Computed values

compound, space group, case, functional, remark, result
TaN, No. 187, Li(i), optB86b-vdW on r2SCAN geometries, not checked against measurements; a structure wasn't relaxed in its final electronic state, solution energy of Li relative to bulk Li 3.07 eV
amorphous Ga-Zn mixed oxide with a molar Ga-to-Zn ratio of 5:1, -, "Zn atom (bonded to 4 O; 3.20 Å from the defect) at an O vacancy holding two H (charge 0; as two H on metals; the missing O was bonded to 3 Ga; nearest metals Ga at 1.7 Å, Ga at 1.9 Å, Ga at 2.1 Å, Zn at 2.9 Å and Ga at 3.0 Å)", LAK on r2SCAN geometries, such values missed their lab check; a learned potential made the glass, ⁶⁷Zn C_Q -23.1 MHz